Computed values

crystal, case, functional, remark, adsorption energy (negative if bound) [eV]
"SiMeCl3 adsorbed on Si0.5Ge0.5(100)-(2×1), with one H on each dimer atom", "undissociated, 0.82 molecules/nm²", RPBE-D3//r2SCAN+rVV10, not checked against measurements; one random arrangement of the alloy, -0.32